{"compound": "PtTi3C2", "space_group": "P6_3/mmc, no. 194", "method": "r2SCAN", "g(EF) [per eV per atom]": 0.58}
{"compound": "HfMg2Sc", "space_group": "P4mm, no. 99", "method": "r2SCAN", "g(EF) [per eV per atom]": 0.37}
{"compound": "NpTl2RbCl8", "space_group": "P2/m, no. 10", "method": "r²SCAN+rVV10", "g(EF) [per eV per atom]": 0.16}
{"compound": "Ba2MgZn4Al3", "space_group": "P-4m2", "method": "r2SCAN", "g(EF) [per eV per atom]": 0.45}
{"compound": "VNb3Sr4O12", "space_group": "Im-3m, no. 229", "method": "r²SCAN+U", "g(EF) [per eV per atom]": 0.14}
{"compound": "Al2Au10La", "space_group": "Fmmm, no. 69", "method": "r2SCAN", "g(EF) [per eV per atom]": 0.35}
{"compound": "CoGe13Si17P", "space_group": "Pm", "method": "r2SCAN", "g(EF) [per eV per atom]": 0.044}
{"compound": "AlZnAg2S4", "space_group": "I-4, no. 82", "method": "r2SCAN", "g(EF) [per eV per atom]": 0.79}
{"compound": "Cu2YAs2O4Se2", "space_group": "C2/m, no. 12", "method": "r2SCAN", "g(EF) [per eV per atom]": 0.23}
{"compound": "Al3La8Ge9", "space_group": "C2/m, no. 12", "method": "r2SCAN", "g(EF) [per eV per atom]": 0.41}
{"compound": "PaHTeBr", "space_group": "R3m, no. 160", "method": "r²SCAN+rVV10", "g(EF) [per eV per atom]": 0.55}
{"compound": "Ru2NiSc3", "space_group": "Cmmm, no. 65", "method": "r2SCAN", "g(EF) [per eV per atom]": 0.44}